optB86b-vdW run on CdGeO3 (R-3c) finished: average electron effective mass = 0.19 m₀
HSE06 run on NaAgZn2F6 (P4/mmm) finished: average electron effective mass = 0.54 m₀
r²SCAN run on monoclinic Pb7STe6 (C2/m, monoclinic), (001) biaxial strain, ε∥ = +1%, ε⊥ = 0 finished: average electron effective mass = 0.21 m₀
GGA-PBEsol run on tetragonal Ba2CaF6 (I4/mmm, tetragonal) finished: average electron effective mass = 0.57 m₀
r²SCAN run on orthorhombic SnGe2SiO8 (Cmmm, orthorhombic), uniaxially strained by +0.8% along [010] finished: average electron effective mass = 0.28 m₀
GGA-PBEsol run on orthorhombic KFeHf2O6 (Amm2, orthorhombic) (remark: not the ground state; doubtful) finished: average electron effective mass = 4.30 m₀
r²SCAN run on orthorhombic SrCaY4O8 (Amm2, orthorhombic) finished: average electron effective mass = 0.75 m₀
r²SCAN run on NaAuSe (Cmme) finished: average electron effective mass = 0.32 m₀
GGA-PBEsol run on orthorhombic RbKS (Pnma, orthorhombic) finished: average electron effective mass = 0.30 m₀
r2SCAN+rVV10 run on tetragonal In2PbF4 (I4/mmm, tetragonal) finished: average electron effective mass = 0.28 m₀
LDA run on trigonal Bi4As2S3 (P-3m1, trigonal) (remark: doubtful: the gap is so narrow that the bands may be inverted) finished: average electron effective mass = 0.08 m₀
r2SCAN+D3(BJ)-ATM run on triclinic Al5GaN5As (P1, triclinic), (001)-plane biaxial strain: +1.2% finished: average electron effective mass = 0.26 m₀
r²SCAN run on trigonal NaInHfF6 (P312, trigonal), (10-10)-plane biaxial strain: +1% finished: average electron effective mass = 0.73 m₀
r²SCAN run on Pb2Zr3O8 (C2/m) finished: average electron effective mass = 1.41 m₀
r²SCAN run on monoclinic Cu3PSSe3 (Cm, monoclinic) finished: average electron effective mass = 0.37 m₀
GGA-PBEsol run on orthorhombic Ca2MnO3 (Immm, orthorhombic), ε = +3.6% along [010], all other strain components zero finished: average electron effective mass = 1.32 m₀
SOGGA run on monoclinic Ba4Cu2S5O (C2/m, monoclinic) finished: average electron effective mass = 0.34 m₀
HSE06 run on orthorhombic Cs2AuBi (Cmcm, orthorhombic), (100)-plane biaxial strain: +3% finished: average electron effective mass = 0.22 m₀
LMBJ run on tetragonal LiAgBa2Te2F2 (P-4m2, tetragonal) finished: average electron effective mass = 0.44 m₀
r2SCAN+D3(BJ) run on monoclinic Al2Se3S2 (Cm, monoclinic) finished: average electron effective mass = 0.65 m₀
r2SCAN+D3(BJ) run on monoclinic C16F8I2 (P2_1/c, monoclinic), 2 GPa (remark: doubtful) finished: average electron effective mass = 2.36 m₀
LDA run on hexagonal KNbS2 (P-6m2, hexagonal) finished: average electron effective mass = 0.78 m₀
HSE06 run on cubic Cs2NaNF6 (Fm-3m, cubic) finished: average electron effective mass = 1.42 m₀
TPSS run on tetragonal Zn2SiO4 (I-42d, tetragonal), uniaxially strained by -2% along [001] finished: average electron effective mass = 0.33 m₀
GGA-PBEsol run on rhombohedral SrSiF6 (R-3, rhombohedral) finished: average electron effective mass = 0.58 m₀
r2SCAN+rVV10 run on Ga2TeSe (P3m1) finished: average electron effective mass = 0.13 m₀
optB88-vdW run on monoclinic C6H12N2O4Sn (C2/c, monoclinic) (remark: doubtful) finished: average electron effective mass = 7.29 m₀
HSE06 run on orthorhombic BaAu2SiSe4 (I222, orthorhombic) finished: average electron effective mass = 0.27 m₀
LDA run on Pb2SSe, sheet, -0.8% biaxial strain in its plane (remark: doubtful) finished: average electron effective mass = 0.12 m₀
LMBJ run on α-B (R-3m), +0.8% biaxial strain in the (11-20) plane (remark: doubtful) finished: average electron effective mass = 0.68 m₀; vs measured: unstrained B (β-rhombohedral, R-3m): electron mass 4.5 m_e
GGA-PBEsol run on monoclinic K2Li4Ac2BiSb3 (Cm, monoclinic) (remark: doubtful) finished: average electron effective mass = 0.60 m₀
HSE03 run on rhombohedral ScHI2 (R3m, rhombohedral), under +1.5% shear between [1-100] and [0001] (remark: doubtful) finished: average electron effective mass = 0.99 m₀